DFT results

Crystal & Space group & System & Method & Remark & Hf-177 isotropic HFCC [MHz] & Dipolar ¹⁷⁷Hf hyperfine coupling constant T (A∥ = a_iso + 2T) [MHz] \\
\hline
monoclinic HfO2 & P21/c & Sr on Hf's site next to Ta on Hf's site, charge -2, spin 1/2, about C1 symmetry, nucleus: Hf with 7 O at 2.05 to 2.23 Å, 3.4 Å from the atom with the most spin & r2SCAN on HSE06 geometries & hardly checked against measurements for such a metal; the isotropic part lacks core polarization & 18.6 & -0.27 \\